When Zn on Co's site in CoSi2 (space group Fm-3m) is calculated with GGA-PBEsol (remark: not checked against measurements), the formation energy relative to the most stable Zn site in the extreme Co-rich limit, where a native defect has zero formation energy is 0.27 eV, the formation energy relative to the most stable Zn site in the extreme Si-rich limit, where a native defect has zero formation energy is 0.00 eV and the formation energy relative to the most stable Zn site, at the midpoint of the chemical potential range is 0.00 eV. When substitutional Zn on the Si site in TiSi2 (space group Fddd) (axes labelled so that c > b > a) is calculated with r²SCAN (remark: not checked against measurements), the formation energy relative to the most stable Zn site in the extreme Ti-rich limit, where a native defect has zero formation energy is 0.00 eV, the formation energy relative to the most stable Zn site in the extreme Si-rich limit, where a native defect has zero formation energy is 2.13 eV and the formation energy relative to the most stable Zn site, at the midpoint of the chemical potential range is 0.00 eV.